Computed values

According to DFT (r2SCAN), barium iron oxide (BaFe2O4) in No. 166 has a mass density of 3.09 g/cm3, a decomposition energy (negative if stable) of 153 meV/atom and a crystal binding energy relative to isolated atoms of 5.27 eV/atom. Experimentally, BaFe2O4 (hexagonal, P63/mmc) has a density of 4.78 g/cm³ (298 K, X-ray).

According to r2SCAN+U, Li3Fe2SbO6 in No. 8 has a mass density of 4.91 g/cm3 and a decomposition energy (negative if stable) of 30 meV/atom.

At the DFT (r2SCAN) level, Ga3Al10O17 in P-1 shows a mass density of 3.96 g/cm3, a decomposition energy (negative if stable) of 108 meV/atom, a crystal binding energy relative to isolated atoms of 5.97 eV/atom and an electronic density of states at the Fermi level N(EF) of 0.02 per eV per atom.

According to DFT (r2SCAN), ScGeNbO6 in No. 15 has a mass density of 4.86 g/cm3, a decomposition energy (negative if stable) of 336 meV/atom and a crystal binding energy relative to isolated atoms of 6.00 eV/atom.

According to r2SCAN+U+rVV10, Bi2VO4 in I4/mmm has a mass density of 8.64 g/cm3, a decomposition energy (negative if stable) of 303 meV/atom and an electronic density of states at the Fermi level N(EF) of 0.31 per eV per atom.

At the DFT (r2SCAN) level, BeSiN2 in No. 8 shows a mass density of 3.23 g/cm3 and a crystal binding energy relative to isolated atoms of 5.87 eV/atom. Measurements on BeSiN2 (wurtzite, P63mc) find a density of 3.24 g/cm³ (calculated from lattice parameters, X-ray).

At the DFT (r2SCAN) level, copper hafnium oxide (CuHf2O5) in No. 2 shows a mass density of 9.29 g/cm3, a decomposition energy (negative if stable) of 41 meV/atom and a crystal binding energy relative to isolated atoms of 6.86 eV/atom.

According to r2SCAN+U, francium nickel iron oxide (Fr2NiFeO4) in No. 11 has a mass density of 6.80 g/cm3 and a decomposition energy (negative if stable) of 41 meV/atom.